Simulation summary

formula	symmetry	case	functional	magnetic moment [μB per atom]
YbFe₄Ge₂	P4₂/mnm	(001)-oriented surface, 9.4-Å-thick slab	PBEsol	1.09